Computed values

| formula | space group | functional | result |
|---|---|---|---|
| Lu3Pd2PtPb3 | P-62m | r²SCAN | E_form -0.8 eV per atom |
| PdAsS | P213 | GGA-PBEsol | E_form -0.4 eV per atom |
| KMgP | P4/nmm | r2SCAN+rVV10 | volume 25 Å^3/atom |
| NaSrInO3 | C2/m | HSE | computed E_g (direct) 4.06 eV; ρ 5.53 g cm⁻³; energy relative to the most stable decomposition products 44 meV/atom |